Calculated properties

Compound, Symmetry, System, Theory, Remark, Result
Y2Pt2Bi, P4/mbm, "(100) surface, 7.9 Å film", HSE03+SOC, doubtful: it includes the strain energy of another functional's geometry, E_surf 1.2 J/m²
(0 1 0)-oriented Hg3S2Te surface, #9, 13.0 Å thick film, HSE06, -, ionization energy 5.7 eV
TiCu2Al, Fm-3m, "Ge substituting for Al, 1 in 8", r2SCAN, -, N(E) within ~0.4 eV of E_F 0.438 states/eV per atom
MoSCl3, #2, "selenium on the chlorine site (Se_Cl) (site 2 of 3), 1/24 substitution", r2SCAN+rVV10, -, total magnetic moment per cell 7 μ_B; maximum local spin moment 0.776 μ_B
(0 1 0)-oriented GeSiCSn surface, #25, 9.4 Å thick film, HSE12s, -, E_vac − E_F 4.5 eV
ZrIr2Cu, #123, -, WC, -, N(E) within ~0.4 eV of E_F 0.708 states/eV per atom
Hf4GaSnN2, #187, -, r2SCAN, -, volume per atom 16 Å3/atom
(1 0 0)-oriented PbCd4Te5 surface, #44, 9.2 Å thick film, HSE12, -, calculated smallest valence-to-conduction band gap at the same k-point 2.154 eV
Zn2SnSi2O8, #12, "neutral missing oxygen atom (v_O) (site 3 of 4), 26-atom simulation cell", PBEsol, -, calculated widest DOS gap near the Fermi level E_F 1.949 eV; calculated ε(lowest unoccupied) − ε(highest occupied) 1.949 eV
Hf3TiN4, #123, "neutral titanium antisite on the hafnium site (Ti_Hf) (site 2 of 2), 32-atom simulation cell", HSE06, -, N(E) within ~0.4 eV of E_F 0.323 states/eV per atom
(0 0 1)-oriented SrRhAs surface, #198, 13.0 Å thick film, HISS, -, calculated energy band gap 0.0 eV
FePdNi, #187, -, HSE06, -, net magnetic moment μ 1.5 μ_B/atom
W2Ru6Si3Ge, #107, -, r2SCAN, -, volume per atom 13 Å3/atom
Hg4ZnSe5, #119, "cadmium on the zinc site (Cd_Zn), 1/5 substitution", LDA, -, calculated ε(lowest unoccupied) − ε(highest occupied) 0.000 eV
MgZnGaPN4, #7, -, PET-OMAD-S+D3(BJ) (machine-learned potential), -, incompressibility 181 GPa
(0001)-oriented Cu3In surface, #194, 8.6 Å thick film, HSE06, -, calculated energy band gap 0.0 eV
(1 1 0)-oriented BeCdSe2 surface, #122, 4.0 Å thick film, SCAN, -, ionization energy 6.5 eV
Hf2GaN, R3m, "(11-20) surface, 9.5 Å film", r2SCAN, -, calculated energy band gap 0.0 eV
Ti4MoWCr6, #139, -, HSE06, "doubtful: a missing or small moment may come from starting with too little spin, or none", N(E) within ~0.4 eV of E_F 1.037 states/eV per atom; largest normal-mode wavenumber at the simulation cell's Brillouin-zone center 304.0 1/cm
InGa2Al2Sb5, Cm, "(010) surface, 4.4 Å film", r2SCAN, -, calculated energy band gap 1.5 eV
(1 1 0)-oriented HfTaMn2 surface, #123, 4.3 Å thick film, PBEsol, -, net magnetic moment μ 0.7 μ_B/atom
PdCu8, #139, -, N12, -, volume per atom 12 Å3/atom
Ga3FeN4, #215, -, AM05, not the ground state; doubtful: it includes the strain energy of another functional's geometry, formation energy referenced to the F-43m phases of GaN and FeN 207.0 meV per atom
Cd2Zn3O5, #166, "mercury on the cadmium site (Hg_Cd), 1/8 substitution", HSE06, doubtful: it includes the strain energy of another functional's geometry, substitution energy E_sub 2.1 eV